Computed values

r²SCAN gives Rb2LiCuCl6 (space group Fm-3m) a theoretical electronic band gap of 0.39 eV.
r²SCAN+rVV10 gives monoclinic C₁₁H₁₈BNO₅ (space group P2₁, No. 4) an E_hull of 129 meV atom⁻¹, a cohesive energy of 4.71 eV atom⁻¹ and a D_calc of 1.40 g/cm3.
r²SCAN predicts that orthorhombic Ga₅GeMg₆ (space group Cmmm, No. 65) has a DOS at E_F of 0.34 per eV per atom.
r²SCAN gives tetragonal Al₂Ni₉V (space group P4/mmm, No. 123) an avg. Bader charge (V) of 1.17 e, an avg. Bader charge (Ni) of -0.58 e and an avg. Bader charge (Al) of 2.03 e.
HSE06 predicts that monoclinic Cl₈Fe₂HgRb (space group C2/m, No. 12) has a theoretical lowest direct bandgap of 1.39 eV and a theoretical fundamental gap including spin–orbit effects of 0.89 eV.
r²SCAN+rVV10 gives triclinic C₂H₄CdN₈O₂ (space group P1̄, No. 2) a Cd 4d electron count per atom (filled states) of 10, a Cd 4d-band center vs. VBM (occupied states) of -6.47 eV, a C 2p electron count per atom (filled states) of 2.3, a C 2p-band center vs. VBM (occupied states) of -6.01 eV, an O 2p electron count per atom (filled states) of 5.1 and an O 2p-band center vs. VBM (occupied states) of -4.23 eV.
r²SCAN+rVV10 predicts that tetragonal ClCs₄HTe (space group I4mm, No. 107) has an ab-plane hole mass of 1.6 m₀.
r²SCAN gives Y6Fe2Zn (space group Immm) a nearest-neighbour spacing d(Fe–Fe) of 2.19 Å, a NN Y–Fe separation of 2.85 Å and a NN Y–Zn separation of 3.04 Å.